Simulation summary

* SiO$_{2}$(101) surface (α-cristobalite) bearing 4.9 OH/nm² as single silanols, reaction O-SiMe2(OMe)* + O3 → O-SiMe(OMe)(OOOMe)* (oxidant's insertion; following O-H* + SiMe2(OMe)2 → O-SiMe2(OMe)* + MeOH; the grafted Si is bonded to one O of the surface), slab model with a 1.63 nm² lateral cell: transition-state theory on HSE06-D3(BJ)//r²SCAN+rVV10 (remark: not checked against measurements; a lower path may exist; one determinant describes ozone poorly) log10 of the reaction rate per free site in s⁻¹ from the gas at 1 Torr and 100 °C -13.0, log10 of the reaction rate per free site in s⁻¹ from the gas at 1 Torr and 200 °C -9.8, log10 of the reaction rate per free site in s⁻¹ from the gas at 1 Torr and 300 °C -7.7, log10 of the reaction rate per free site in s⁻¹ from the gas at 1 Torr and 400 °C -6.2, log10 of the rate constant in s⁻¹ from the adsorbed state at 100 °C -5.2, log10 of the rate constant in s⁻¹ from the adsorbed state at 200 °C -1.6